DFT results

crystal  symmetry  method  result
Ti4InPN2  P-6m2  DFT-r2SCAN  single-crystal elastic constant C11 306 GPa; single-crystal elastic constant C12 93.0 GPa; single-crystal elastic constant C13 105 GPa; single-crystal elastic constant C33 325 GPa; single-crystal elastic constant C44 128 GPa
orthorhombic ordered VW$_{0.5}$Mo$_{1.5}$  No. 65  DFT-r2SCAN  single-crystal elastic constant C11 383 GPa; single-crystal elastic constant C12 159 GPa; single-crystal elastic constant C13 223 GPa; single-crystal elastic constant C22 458 GPa; single-crystal elastic constant C23 157 GPa; single-crystal elastic constant C33 393 GPa
monoclinic Ca$_{3}$Pt$_{2}$P$_{4}$  No. 12  DFT-r2SCAN  single-crystal elastic constant C46 -15.8 GPa
monoclinic PdCu$_{2}$Au$_{2}$Zn$_{2}$  No. 12  DFT-r2SCAN  single-crystal elastic constant C46 9.5 GPa
tetragonal BaMgGa$_{2}$Al  No. 119  DFT-r2SCAN  single-crystal elastic constant C11 93.8 GPa; single-crystal elastic constant C12 28.3 GPa; single-crystal elastic constant C13 30.5 GPa; single-crystal elastic constant C33 81.0 GPa; single-crystal elastic constant C44 51.6 GPa; single-crystal elastic constant C66 39.4 GPa
orthorhombic BaMgAgAl$_{2}$  No. 44  DFT-r2SCAN  single-crystal elastic constant C44 31.4 GPa; single-crystal elastic constant C55 32.0 GPa; single-crystal elastic constant C66 19.8 GPa
cubic Rb$_{3}$TeF  No. 221  r2SCAN+rVV10  single-crystal elastic constant C11 46.5 GPa; single-crystal elastic constant C12 10.5 GPa; single-crystal elastic constant C44 12.0 GPa
orthorhombic CaAg$_{2}$HfF$_{8}$  No. 47  DFT-r2SCAN  single-crystal elastic constant C44 18.0 GPa; single-crystal elastic constant C55 40.2 GPa; single-crystal elastic constant C66 17.8 GPa